| crystal | system | method | remark | peak absorption cross section at the oxygen K edge (1st peak out of 3) [Mb] | σ$_{abs}$ at O K-edge peak 2 of 3 [Mb] | absolute height of the 3rd of 3 oxygen K-edge absorption peaks [Mb] |
|---|---|---|---|---|---|---|
| a-InGaZnO$_{4}$ cooled at a rate of 3 × 10¹² K/s | O atom (neighbours Zn at 1.91 Å (which has 4 O), Ga at 1.92 Å (5 O), In at 2.13 Å (6 O)), defect-free quenched configuration #2, spectral broadening 1 eV, measured ZnO peak used as the energy calibration standard | LAK with a full core hole on r²SCAN geometries | not checked against measurements; a learned potential made the glass | 1.03 | 0.75 | 0.60 |